Calculated properties

| Crystal | Symmetry | Method | Remark | net magnetization [μB/atom] |
|---|---|---|---|---|
| MoRe2Os | Pmm2 | r2SCAN | - | 0.00 |
| Ga3Mo2Se7 | No. 174 | r2SCAN+rVV10 | - | 0.00 |
| AgAlSe2 | No. 198 | r2SCAN+rVV10 | - | 0.00 |
| stoppaniite (Be3Fe2Si6O18) | - | r2SCAN+U | - | 0.00 |
| Se2S | No. 5 | r2SCAN+rVV10 | - | 0.00 |
| Rb2GaAlSn4 | No. 5 | r2SCAN | - | 0.00 |
| Ge9Si | No. 82 | r2SCAN | - | 0.00 |
| LiSc3Se4 | I4/mmm | r2SCAN | - | 0.00 |
| In2Te3S2 | No. 12 | r2SCAN+rVV10 | - | 0.00 |
| SmReCo | No. 74 | r2SCAN | 4f moments left out | 0.00 |
| Tb12P3Se10 | No. 146 | r2SCAN | 4f moments left out | 0.00 |
| BaCu3AuTe2 | P4/nmm | PBEsol | - | 0.00 |
| CeMgSbN | No. 129 | r2SCAN | - | 0.00 |
| Tl2PdAs4Se6S2 | No. 12 | r2SCAN+rVV10 | - | 0.00 |
| Sr5Pd4S | No. 115 | r2SCAN | - | 0.00 |
| FeCoAl | P3m1 | r2SCAN | - | 1.10 |